First-principles data

compound; symmetry; theory; remark; result
Cu4Ge3SiO12; Pmm2; r2SCAN+rVV10 and HSE06; signs depend on the cell's orientation; "piezoelectric stress coefficient (e15) -0.03 C/m²; piezoelectric stress coefficient (e24) 0.01 C/m²; piezoelectric stress coefficient (e31) -0.01 C/m²; piezoelectric stress coefficient (e32) -0.01 C/m²; piezoelectric stress coefficient (e33) -0.01 C/m²"
Bi12SnO20; I23; r2SCAN meta-GGA; signs depend on the cell's orientation; piezoelectric stress coefficient (e14) 0.97 C/m²
Sr3B6O11F2; P21; r2SCAN meta-GGA; signs depend on the cell's orientation; "piezoelectric stress coefficient (e14) 0.15 C/m²; piezoelectric stress coefficient (e16) -0.16 C/m²; piezoelectric stress coefficient (e21) 0.06 C/m²; piezoelectric stress coefficient (e22) -0.05 C/m²; piezoelectric stress coefficient (e23) -0.14 C/m²; piezoelectric stress coefficient (e25) 0.02 C/m²"
SrAg2SiSe2S2; C2; r2SCAN meta-GGA; signs depend on the cell's orientation; "piezoelectric stress coefficient (e34) -0.28 C/m²; piezoelectric stress coefficient (e36) 0.28 C/m²"
Ti2Ni2GaSb; I-42d; r2SCAN meta-GGA; signs depend on the cell's orientation; "piezoelectric stress coefficient (e14) 0.39 C/m²; piezoelectric stress coefficient (e36) 0.45 C/m²"
ScSnTaO6; P42nm; r2SCAN meta-GGA; signs depend on the cell's orientation; "piezoelectric stress coefficient (e15) 0.23 C/m²; piezoelectric stress coefficient (e31) 0.42 C/m²; piezoelectric stress coefficient (e33) 0.11 C/m²"
Cu6TaVSe8; P-4m2; r2SCAN meta-GGA; signs depend on the cell's orientation; "piezoelectric stress coefficient (e15) -0.12 C/m²; piezoelectric stress coefficient (e31) -0.12 C/m²"
NbN; I41md; r2SCAN meta-GGA; signs depend on the cell's orientation; "piezoelectric stress coefficient (e15) -0.07 C/m²; piezoelectric stress coefficient (e31) 0.69 C/m²; piezoelectric stress coefficient (e33) -1.67 C/m²"